Relaxed structures from a DFT study of interstitial O near the interface of amorphous HfO2 on monolayer MoS2

They can include metastable forms and reference structures, such as a clean host or a free molecule. Learned potentials proposed many of the starting structures, and made any amorphous part.

A periodic cell (H8Hf46Mo16O97S32, charge -2), relaxed in r2SCAN+rVV10:
199
Lattice="12.6898 0 0 0 10.9897 0 0 0 19.6023" pbc="T T T"
S 1.479 1.316 1.532
S 4.617 1.323 1.539
S 7.786 1.313 1.468
S 11.009 1.324 1.5
S 9.403 4.047 1.488
S 6.195 4.063 1.51
S 12.594 4.056 1.51
S 1.484 6.811 1.526
S 7.788 6.808 1.494
S 10.995 6.795 1.473
S 3.068 9.571 1.538
S 6.209 9.556 1.541
S 9.411 9.568 1.496
S 12.603 9.561 1.488
S 3.048 4.063 1.567
S 4.603 6.83 1.57
Mo 9.394 0.409 3.021
Mo 7.805 3.143 3.039
Mo 9.39 5.888 3.028
Mo 11.006 8.634 3.024
Mo 3.046 0.403 3.107
Mo 6.225 0.402 3.072
Mo 12.572 0.391 3.067
Mo 1.461 3.14 3.105
Mo 4.64 3.15 3.104
Mo 10.987 3.154 3.06
Mo 3.046 5.895 3.115
Mo 6.219 5.894 3.069
Mo 12.575 5.893 3.058
Mo 1.474 8.641 3.075
Mo 7.811 8.638 3.056
Mo 4.638 8.65 3.114
S 1.432 1.298 4.646
S 7.829 1.31 4.583
S 10.954 1.314 4.611
S 6.25 4.067 4.626
S 9.384 4.066 4.604
S 12.552 4.079 4.631
S 1.45 6.813 4.648
S 7.824 6.806 4.608
S 10.962 6.804 4.578
S 12.568 9.54 4.603
S 6.251 9.563 4.65
S 9.417 9.55 4.566
S 4.65 1.315 4.66
S 3.054 4.059 4.675
S 4.655 6.804 4.661
S 3.041 9.555 4.663
H 9.231 10.202 6.702
O 7.38 2.619 6.902
H 11.328 7.404 6.94
O 2.455 1.981 7.207
O 12.209 2.524 7.209
H 8.324 2.648 7.191
O 11.887 10.615 7.25
H 6.246 5.481 7.337
O 12.193 7.514 7.355
O 9.193 10.882 7.386
O 6.612 6.363 7.518
O 3.526 6.764 7.526
O 1.527 4.789 7.559
Hf 10.77 1.288 7.677
O 5.086 4.032 7.657
O 4.255 9.779 7.846
O 1.851 9.748 8.015
O 9.553 2.782 8.213
Hf 3.466 4.911 8.234
Hf 3.006 0.469 8.335
O 5.015 1.064 8.294
Hf 1.069 2.867 8.311
O 11.075 5.057 8.392
Hf 12.569 9.3 8.434
Hf 6.254 2.682 8.496
O 7.522 9.006 8.454
Hf 0.106 5.861 8.603
Hf 3.215 8.241 8.718
Hf 5.933 10.228 8.868
Hf 7.162 7.084 9.221
O 1.276 7.524 9.156
O 7.438 0.65 9.282
O 0.997 1.15 9.315
O 9.036 6.397 9.392
O 10.638 8.783 9.377
Hf 9.074 10.089 9.407
O 3.001 3.271 9.525
O 7.417 4.317 9.482
Hf 9.573 4.298 9.505
O 10.604 0.578 9.557
O 5.243 8.085 9.613
O 0.698 4.289 9.984
O 3.531 5.719 10.105
O 3.081 0.169 10.349
O 0.375 9.723 10.401
O 12.135 6.555 10.473
O 5.875 2.553 10.569
O 11.159 3.176 10.594
O 8.385 8.548 10.829
O 5.698 10.591 10.796
Hf 10.133 7.305 10.904
O 3.028 8.312 10.883
O 6.485 6.223 11.031
O 8.54 2.682 11.092
Hf 1.093 0.529 11.208
Hf 0.817 7.945 11.222
Hf 10.273 1.58 11.328
Hf 2.749 4.075 11.344
O 8.845 10.941 11.322
Hf 7.046 1.1 11.362
O 10.206 5.319 11.394
Hf 4.599 6.904 11.367
Hf 6.8 4.162 11.473
Hf 12.126 4.697 11.634
Hf 3.963 10.15 11.855
O 1.427 5.566 11.993
O 1.707 2.353 12.074
O 11.551 8.272 12.126
O 4.775 4.484 12.169
O 12.008 0.793 12.268
O 5.25 8.597 12.476
O 1.999 10.281 12.528
Hf 8.206 9.337 12.733
O 6.762 2.478 13.05
O 8.111 4.723 13.026
O 9.205 7.418 12.98
O 4.425 0.565 13.117
O 1.419 7.941 13.096
O 7.074 10.921 13.148
O 3.699 6.64 13.24
O 9.769 1.712 13.328
O 12.255 3.637 13.392
O 9.89 9.864 13.541
O 2.713 4.077 13.633
O 12.144 6.211 13.709
Hf 1.724 6.122 14.021
Hf 10.989 7.981 14.04
Hf 1.267 2.642 14.132
Hf 11.126 0.382 14.164
Hf 8.475 3.053 14.24
O 5.967 6.031 14.204
Hf 5.84 0.927 14.411
Hf 4.571 4.543 14.38
Hf 8.009 6.316 14.38
Hf 5.02 7.853 14.353
O 7.173 8.373 14.416
Hf 1.547 9.501 14.417
O 12.193 9.607 14.585
O 1.651 0.584 14.687
O 3.504 9.139 14.863
O 4.738 2.578 15.083
O 9.953 6.232 15.145
Hf 11.511 4.823 15.194
O 0.883 4.597 15.335
O 12.396 1.805 15.361
O 1.331 7.57 15.434
O 7.486 1.828 15.523
O 10.129 3.318 15.468
O 7.779 4.563 15.501
O 3.348 5.783 15.517
O 5.686 10.316 15.643
O 10.131 0.58 15.843
O 9.847 8.773 15.909
O 2.225 2.644 16.101
O 5.211 7.838 16.39
O 11.941 6.574 16.477
O 7.805 6.962 16.48
O 5.258 4.54 16.598
Hf 7.065 8.939 16.591
Hf 1.243 0.77 16.728
O 1.595 9.724 16.684
Hf 3.86 9.557 16.862
Hf 11.179 2.133 17.044
Hf 4.205 2.532 17.053
Hf 10.115 7.163 17.115
O 11.792 4.12 17.178
O 8.035 10.579 17.203
O 3.315 0.581 17.279
Hf 1.19 4.03 17.297
Hf 7.163 5.104 17.313
Hf 0.777 7.769 17.281
O 12.031 0.173 17.428
Hf 10.213 10.232 17.385
Hf 7.713 1.607 17.483
Hf 3.769 6.024 17.452
O 3.032 7.955 17.821
O 5.763 1.625 17.88
O 1.586 5.963 17.882
O 0.522 2.26 18.026
O 11.541 8.526 17.952
O 7.794 3.48 18.15
O 3.216 4.038 18.055
O 5.613 9.513 18.143
O 9.707 1.332 18.214
O 9.138 5.694 18.227
O 8.868 8.535 18.261
O 5.648 6.126 18.512
H 5.809 10.394 18.498
H 9.516 4.904 18.63
H 5.812 6.938 19.006
H 8.724 8.35 19.195

A periodic cell (H8Hf46Mo16O97S32, charge +1, net moment 1 μB), relaxed in r2SCAN+rVV10:
199
Lattice="12.6898 0 0 0 10.9897 0 0 0 19.6023" pbc="T T T"
S 1.238 1.369 1.486
S 4.408 1.373 1.469
S 7.591 1.38 1.469
S 10.772 1.388 1.516
S 2.814 4.118 1.491
S 5.998 4.118 1.468
S 9.189 4.111 1.492
S 12.348 4.114 1.482
S 1.241 6.875 1.461
S 4.399 6.886 1.488
S 7.588 6.872 1.465
S 10.766 6.862 1.458
S 2.84 9.627 1.466
S 6.002 9.624 1.497
S 12.36 9.634 1.456
S 9.183 9.652 1.492
Mo 2.828 0.457 3.036
Mo 6.003 0.462 3.033
Mo 9.168 0.476 3.049
Mo 1.235 3.2 3.049
Mo 4.416 3.203 3.03
Mo 7.584 3.212 3.029
Mo 2.825 5.965 3.03
Mo 5.999 5.956 3.022
Mo 9.171 5.958 3.022
Mo 12.354 5.955 3.026
Mo 1.25 8.703 3.017
Mo 4.417 8.71 3.042
Mo 7.584 8.699 3.028
Mo 10.78 8.698 3.007
Mo 12.351 0.448 3.052
Mo 10.769 3.22 3.066
S 1.235 1.354 4.593
S 4.422 1.366 4.581
S 7.573 1.388 4.599
S 10.749 1.374 4.619
S 2.836 4.135 4.568
S 5.998 4.13 4.584
S 9.162 4.14 4.599
S 12.356 4.145 4.608
S 1.249 6.878 4.586
S 4.423 6.873 4.586
S 7.584 6.872 4.578
S 10.755 6.872 4.566
S 2.827 9.613 4.594
S 6.009 9.62 4.602
S 9.183 9.593 4.552
S 12.36 9.589 4.569
H 8.978 10.104 6.686
O 3.407 2.95 6.814
H 11.305 7.471 6.896
O 2.396 2.107 7.14
H 9.009 3.427 7.16
O 12.157 7.548 7.346
O 11.92 10.693 7.251
O 12.073 2.569 7.408
O 9.158 10.773 7.357
Hf 10.709 1.201 7.522
H 6.33 5.454 7.45
O 6.738 6.333 7.557
O 3.596 6.635 7.605
O 1.525 4.743 7.663
O 8.952 2.824 7.922
O 5.406 3.964 7.87
O 4.299 9.825 7.88
O 1.922 9.813 7.993
Hf 3.597 4.744 8.24
O 5.14 1.126 8.281
Hf 3.118 0.491 8.42
O 11.065 4.983 8.38
Hf 12.652 9.323 8.405
O 7.565 8.992 8.497
Hf 0.902 2.967 8.575
Hf 0.095 5.905 8.573
Hf 6.633 2.619 8.685
Hf 3.261 8.22 8.658
Hf 5.994 10.229 8.876
O 1.292 7.563 9.072
O 7.5 0.685 9.25
O 1.133 1.109 9.26
Hf 7.223 7.054 9.275
O 10.479 0.733 9.429
O 9.14 6.436 9.431
O 10.725 8.861 9.408
Hf 9.116 10.067 9.411
O 2.949 3.161 9.524
O 7.509 4.413 9.582
Hf 9.631 4.405 9.642
O 5.293 8.073 9.578
O 0.617 4.338 10.005
O 3.671 5.542 10.152
O 3.203 0.144 10.349
O 0.436 9.741 10.356
O 5.972 2.549 10.539
O 12.199 6.583 10.466
O 11.181 3.197 10.591
O 3.063 8.279 10.786
O 5.804 10.58 10.806
O 8.458 8.548 10.855
O 8.593 2.66 11.007
Hf 10.225 7.366 10.957
O 6.513 6.229 11.098
Hf 1.177 0.51 11.21
Hf 0.877 7.977 11.198
Hf 10.337 1.575 11.324
Hf 4.62 6.939 11.309
O 8.898 10.941 11.316
Hf 7.131 1.077 11.445
Hf 2.932 3.999 11.437
O 10.263 5.348 11.402
Hf 6.858 4.178 11.574
Hf 12.198 4.722 11.727
Hf 4.072 10.158 11.912
O 1.529 5.438 12.007
O 1.797 2.302 12.072
O 11.649 8.296 12.143
O 12.072 0.758 12.2
O 4.882 4.288 12.256
O 5.275 8.581 12.485
O 2.075 10.236 12.486
Hf 8.276 9.302 12.775
O 6.874 2.449 13.046
O 8.225 4.682 13.038
O 9.301 7.401 12.997
O 4.548 0.614 13.08
O 1.507 7.889 13.054
O 3.769 6.567 13.155
O 7.158 10.892 13.191
O 9.834 1.703 13.3
O 12.32 3.562 13.392
O 9.969 9.842 13.538
O 12.189 6.136 13.623
O 2.815 4.01 13.671
Hf 1.827 6.08 14.009
Hf 11.076 7.953 14.079
Hf 11.202 0.365 14.152
Hf 1.353 2.593 14.152
O 6.049 5.951 14.182
Hf 8.564 3.024 14.297
Hf 5.061 7.748 14.346
Hf 8.084 6.291 14.401
O 7.215 8.323 14.402
Hf 1.622 9.455 14.402
Hf 5.928 0.892 14.472
Hf 4.668 4.466 14.45
O 12.274 9.597 14.567
O 1.734 0.544 14.665
O 3.589 9.11 14.819
O 4.816 2.506 15.14
O 10.022 6.17 15.14
Hf 11.591 4.782 15.187
O 0.966 4.569 15.32
O 12.475 1.762 15.362
O 1.398 7.538 15.391
O 7.555 1.793 15.547
O 10.214 3.273 15.477
O 7.836 4.532 15.514
O 3.466 5.821 15.478
O 5.737 10.299 15.669
O 10.212 0.542 15.822
O 9.95 8.715 15.881
O 2.292 2.6 16.109
O 12.017 6.571 16.391
O 5.271 7.8 16.368
O 7.877 6.932 16.476
O 5.318 4.509 16.601
Hf 7.117 8.898 16.597
O 1.668 9.681 16.643
Hf 1.305 0.725 16.723
Hf 3.926 9.52 16.843
Hf 11.254 2.097 17.052
Hf 4.262 2.464 17.104
Hf 10.197 7.113 17.112
O 11.864 4.102 17.168
O 8.109 10.535 17.164
O 3.369 0.533 17.295
Hf 1.258 3.993 17.295
Hf 7.227 5.074 17.333
Hf 0.851 7.738 17.258
O 12.101 0.128 17.422
Hf 10.286 10.189 17.363
Hf 7.774 1.558 17.519
Hf 3.836 6 17.451
O 1.653 5.933 17.849
O 3.093 7.925 17.8
O 5.825 1.564 17.92
O 11.628 8.465 17.942
O 0.575 2.224 18.017
O 3.281 4.008 18.05
O 5.679 9.45 18.135
O 9.774 1.281 18.202
O 7.846 3.44 18.154
O 9.201 5.654 18.221
O 8.966 8.506 18.242
O 5.705 6.111 18.508
H 5.868 10.327 18.507
H 9.579 4.867 18.63
H 5.873 6.926 18.996
H 8.833 8.341 19.181

A periodic cell (H8Hf46Mo16O97S32, charge +1, net moment 1 μB), relaxed in r2SCAN+rVV10:
199
Lattice="12.6898 0 0 0 10.9897 0 0 0 19.6023" pbc="T T T"
S 9.1 10.041 1.437
S 12.304 10.045 1.423
S 1.212 1.797 1.535
S 7.501 1.783 1.509
S 10.709 1.794 1.503
S 9.102 4.494 1.524
S 12.291 4.504 1.523
S 7.493 7.23 1.494
S 10.699 7.228 1.454
S 1.189 7.262 1.489
S 4.346 7.264 1.542
S 5.918 10.042 1.52
S 2.798 10.058 1.508
S 4.355 1.852 1.629
S 5.877 4.473 1.631
S 2.806 4.501 1.715
Mo 9.11 0.857 3.03
Mo 12.29 0.854 3.043
Mo 9.107 6.347 3.041
Mo 12.275 6.359 3.05
Mo 1.173 9.123 3.009
Mo 7.523 9.089 3.011
Mo 10.709 9.096 2.959
Mo 5.955 0.841 3.104
Mo 2.771 0.867 3.122
Mo 7.552 3.597 3.1
Mo 10.687 3.605 3.084
Mo 2.755 6.425 3.129
Mo 5.939 6.351 3.11
Mo 4.358 9.103 3.081
Mo 1.123 3.583 3.15
Mo 4.374 3.601 3.317
S 9.132 9.979 4.506
S 12.266 9.993 4.536
S 7.56 1.748 4.647
S 10.68 1.732 4.619
S 9.128 4.544 4.643
S 7.552 7.296 4.611
S 10.68 7.303 4.562
S 1.117 7.365 4.618
S 2.745 9.998 4.628
S 5.978 9.979 4.629
S 1.147 1.734 4.655
S 4.398 1.652 4.704
S 6.083 4.557 4.689
S 12.195 4.556 4.66
S 4.369 7.297 4.667
S 2.337 4.786 4.841
O 3.617 4.097 5.383
H 9.04 10.006 6.712
H 11.223 7.273 7.121
O 2.491 1.807 7.174
H 9.097 3.285 7.186
O 12.131 2.447 7.317
O 11.956 10.53 7.299
H 6.404 5.279 7.436
O 12.147 7.348 7.391
O 9.215 10.68 7.374
O 6.79 6.17 7.524
O 3.678 6.483 7.525
Hf 10.79 1.074 7.592
O 1.639 4.599 7.568
O 5.429 3.729 7.749
O 4.356 9.619 7.814
O 9.02 2.672 7.936
O 1.955 9.592 7.968
O 5.214 0.931 8.237
Hf 3.683 4.588 8.171
Hf 3.139 0.326 8.306
Hf 1.115 2.684 8.33
O 11.078 4.823 8.368
Hf 0.015 9.131 8.429
O 7.614 8.85 8.466
Hf 0.156 5.661 8.569
Hf 3.318 8.029 8.642
Hf 6.646 2.437 8.661
Hf 6.019 10.066 8.852
O 1.354 7.337 9.053
O 7.545 0.538 9.253
O 1.081 0.955 9.299
Hf 7.251 6.917 9.253
O 9.163 6.291 9.423
O 10.746 8.715 9.412
Hf 9.144 9.933 9.423
O 10.529 0.585 9.472
O 3.059 3.057 9.487
O 7.517 4.263 9.552
Hf 9.646 4.262 9.634
O 5.336 7.917 9.57
O 0.722 4.112 9.937
O 3.716 5.454 10.046
O 3.212 0.01 10.306
O 12.219 6.399 10.425
O 0.502 9.534 10.37
O 5.983 2.406 10.517
O 11.19 3.062 10.582
O 3.107 8.116 10.79
O 8.483 8.414 10.844
O 5.846 10.432 10.784
Hf 10.253 7.221 10.945
O 8.608 2.529 11.015
O 6.567 6.101 11.083
Hf 1.205 0.364 11.198
Hf 0.94 7.749 11.185
Hf 10.36 1.449 11.343
Hf 2.89 3.891 11.337
Hf 4.657 6.755 11.327
O 8.921 10.81 11.325
Hf 7.141 0.94 11.435
O 10.296 5.203 11.4
Hf 6.868 4.044 11.541
Hf 12.238 4.551 11.641
Hf 4.084 10.018 11.842
O 1.549 5.395 11.932
O 1.819 2.183 12.048
O 11.687 8.117 12.127
O 12.094 0.624 12.215
O 4.871 4.261 12.18
O 5.305 8.44 12.455
O 2.135 10.125 12.501
Hf 8.307 9.184 12.761
O 4.593 0.465 13.038
O 6.868 2.338 13.031
O 8.221 4.569 13.03
O 9.322 7.278 12.987
O 1.537 7.781 13.053
O 3.795 6.455 13.2
O 7.196 10.778 13.199
O 9.853 1.58 13.316
O 12.36 3.461 13.358
O 10.008 9.71 13.525
O 2.808 3.919 13.616
O 12.242 6.029 13.645
Hf 1.826 5.963 13.997
Hf 1.376 2.481 14.123
Hf 11.112 7.827 14.057
Hf 11.23 0.235 14.156
O 6.063 5.848 14.197
Hf 8.576 2.914 14.279
Hf 5.099 7.667 14.331
Hf 5.928 0.782 14.443
Hf 4.657 4.378 14.41
Hf 8.104 6.177 14.392
O 7.247 8.215 14.397
Hf 1.659 9.343 14.39
O 12.305 9.468 14.569
O 1.759 0.434 14.662
O 3.62 9.003 14.835
O 4.83 2.418 15.109
O 10.046 6.073 15.134
Hf 11.612 4.674 15.172
O 12.495 1.654 15.344
O 0.978 4.445 15.313
O 1.448 7.42 15.393
O 7.566 1.688 15.531
O 10.231 3.169 15.461
O 7.87 4.429 15.52
O 3.443 5.641 15.504
O 5.768 10.196 15.676
O 10.226 0.433 15.825
O 9.958 8.624 15.899
O 2.322 2.495 16.097
O 12.044 6.464 16.389
O 5.3 7.691 16.362
O 7.9 6.836 16.485
O 5.338 4.398 16.618
Hf 7.146 8.801 16.584
O 1.702 9.572 16.649
Hf 1.338 0.617 16.709
Hf 3.954 9.405 16.848
Hf 11.278 1.99 17.032
Hf 4.288 2.371 17.087
Hf 10.229 7.019 17.105
O 11.882 3.992 17.162
O 8.126 10.432 17.203
O 3.402 0.429 17.29
Hf 1.279 3.884 17.282
Hf 7.237 4.98 17.326
Hf 0.883 7.627 17.252
O 12.127 0.024 17.413
Hf 10.312 10.089 17.374
Hf 7.798 1.466 17.494
Hf 3.848 5.871 17.457
O 3.123 7.808 17.811
O 5.853 1.474 17.917
O 1.668 5.818 17.874
O 11.674 8.361 17.945
O 0.599 2.116 18.006
O 3.294 3.883 18.079
O 9.797 1.191 18.203
O 7.865 3.352 18.159
O 9.235 5.561 18.221
O 5.719 9.305 18.157
O 9.031 8.41 18.288
H 9.62 4.739 18.545
O 5.706 6.03 18.545
H 5.923 10.175 18.534
H 5.86 6.914 18.905
H 8.893 8.178 19.21

A periodic cell (H8Hf46Mo16O97S32, charge +2), relaxed in r2SCAN+rVV10:
199
Lattice="12.6898 0 0 0 10.9897 0 0 0 19.6023" pbc="T T T"
S 1.358 0.547 1.541
S 7.675 0.541 1.522
S 10.861 0.547 1.516
S 6.094 3.316 1.544
S 9.28 3.324 1.506
S 12.483 3.316 1.526
S 10.885 6.061 1.544
S 12.47 8.787 1.547
S 4.517 0.536 1.555
S 2.94 3.306 1.626
S 1.382 6.049 1.584
S 4.494 6.038 1.628
S 7.674 6.054 1.573
S 2.955 8.78 1.584
S 6.103 8.758 1.597
S 9.272 8.776 1.616
Mo 10.871 2.408 3.049
Mo 4.563 2.348 3.131
Mo 1.32 2.353 3.134
Mo 7.697 2.39 3.068
Mo 6.111 5.121 3.143
Mo 9.286 5.139 3.091
Mo 12.463 5.139 3.106
Mo 1.353 7.887 3.132
Mo 10.887 7.88 3.12
Mo 2.933 10.618 3.124
Mo 6.101 10.611 3.114
Mo 9.268 10.642 3.097
Mo 12.451 10.627 3.087
Mo 2.931 5.157 3.198
Mo 4.526 7.872 3.175
Mo 7.687 7.864 3.161
S 7.683 0.572 4.639
S 10.848 0.602 4.614
S 2.951 3.24 4.603
S 9.291 3.298 4.621
S 12.425 3.313 4.635
S 1.315 0.504 4.67
S 4.527 0.521 4.687
S 6.154 3.277 4.678
S 4.555 6.046 4.734
S 7.72 6.022 4.69
S 10.868 6.043 4.665
S 1.313 6.08 4.704
S 2.928 8.802 4.71
S 6.118 8.801 4.719
S 9.294 8.807 4.681
S 12.455 8.828 4.656
O 3.173 3.131 6.292
H 8.932 10.193 6.714
O 2.224 2.24 6.936
H 11.096 7.651 7.143
H 8.974 3.621 7.157
O 11.945 10.893 7.245
O 9.162 10.9 7.324
O 11.971 2.781 7.432
H 6.283 5.716 7.417
O 12.026 7.728 7.395
Hf 10.676 1.35 7.507
O 6.665 6.606 7.527
O 3.55 6.901 7.547
O 1.511 4.957 7.61
O 5.328 4.187 7.769
O 4.277 10.071 7.836
O 8.878 3.045 7.933
O 1.9 10.037 7.966
O 5.101 1.383 8.219
Hf 3.572 5.017 8.204
Hf 3.092 0.748 8.357
O 11.045 5.193 8.382
Hf 12.639 9.517 8.411
Hf 0.869 3.191 8.506
O 7.52 9.227 8.485
Hf 6.579 2.878 8.641
Hf 0.07 6.117 8.567
Hf 3.24 8.469 8.639
Hf 5.961 10.481 8.848
O 1.266 7.782 9.032
O 7.462 0.936 9.2
O 1.125 1.351 9.202
Hf 7.177 7.288 9.263
O 10.45 0.942 9.406
O 2.935 3.391 9.411
O 9.105 6.676 9.407
O 10.688 9.095 9.406
Hf 9.071 10.284 9.41
O 7.439 4.691 9.545
Hf 9.579 4.638 9.629
O 5.247 8.317 9.565
O 0.636 4.538 9.992
O 3.638 5.797 10.08
O 3.18 0.376 10.29
O 0.428 9.963 10.341
O 12.164 6.802 10.438
O 5.926 2.809 10.499
O 11.152 3.442 10.567
O 3.022 8.508 10.775
O 8.422 8.792 10.844
O 5.782 10.839 10.776
Hf 10.187 7.604 10.947
O 8.561 2.926 10.956
O 6.477 6.498 11.091
Hf 1.153 0.752 11.167
Hf 0.854 8.181 11.187
O 8.852 0.212 11.289
Hf 10.303 1.823 11.294
Hf 4.574 7.172 11.316
Hf 7.09 1.344 11.413
Hf 2.852 4.254 11.368
O 10.226 5.584 11.389
Hf 6.801 4.444 11.544
Hf 12.164 4.96 11.695
Hf 4.046 10.419 11.873
O 1.771 2.559 12.021
O 1.505 5.749 11.95
O 11.624 8.532 12.112
O 12.046 1.014 12.158
O 4.817 4.612 12.193
O 5.24 8.838 12.449
O 2.063 10.527 12.468
Hf 8.254 9.58 12.76
O 4.532 0.884 13.032
O 6.835 2.731 13.004
O 8.167 4.964 13.014
O 9.276 7.673 12.982
O 1.478 8.172 13.039
O 7.133 0.183 13.171
O 3.741 6.848 13.185
O 9.808 1.985 13.264
O 12.307 3.825 13.361
O 9.957 10.12 13.498
O 2.77 4.293 13.609
O 12.17 6.399 13.6
Hf 1.787 6.354 13.99
Hf 11.183 0.646 14.123
Hf 1.336 2.864 14.125
Hf 11.059 8.226 14.056
O 6.01 6.237 14.187
Hf 8.536 3.314 14.263
Hf 5.053 8.056 14.333
Hf 5.889 1.176 14.44
Hf 4.616 4.764 14.423
Hf 8.052 6.57 14.384
O 7.191 8.608 14.385
Hf 1.605 9.74 14.381
O 12.255 9.879 14.538
O 1.725 0.828 14.647
O 3.568 9.398 14.806
O 4.79 2.806 15.113
O 9.992 6.448 15.117
Hf 11.563 5.062 15.167
O 12.46 2.044 15.338
O 0.933 4.842 15.296
O 10.188 3.554 15.446
O 1.385 7.818 15.371
O 7.518 2.089 15.505
O 7.818 4.818 15.508
O 3.399 6.045 15.492
O 5.709 10.587 15.653
O 10.189 0.838 15.79
O 9.932 9.005 15.843
O 2.281 2.894 16.086
O 11.983 6.87 16.352
O 5.247 8.094 16.361
O 7.856 7.227 16.463
O 5.288 4.797 16.612
Hf 7.091 9.197 16.598
O 1.647 9.966 16.625
Hf 1.289 1.012 16.704
Hf 3.902 9.807 16.833
Hf 11.235 2.381 17.027
Hf 4.242 2.765 17.088
Hf 10.161 7.407 17.081
O 8.086 10.847 17.113
O 11.839 4.387 17.152
Hf 0.819 8.025 17.229
O 3.35 0.826 17.282
Hf 1.236 4.28 17.272
Hf 7.197 5.372 17.324
Hf 10.262 10.479 17.321
O 12.078 0.413 17.397
Hf 7.756 1.863 17.471
Hf 3.804 6.277 17.45
O 1.61 6.225 17.838
O 3.07 8.208 17.791
O 5.81 1.858 17.904
O 11.586 8.747 17.925
O 0.563 2.507 17.997
O 3.245 4.293 18.073
O 5.657 9.77 18.148
O 9.749 1.583 18.183
O 7.813 3.74 18.154
O 9.178 5.96 18.226
O 8.925 8.834 18.2
O 5.679 6.434 18.523
H 5.835 10.665 18.48
H 9.565 5.159 18.598
H 5.836 7.282 18.96
H 8.855 8.677 19.152
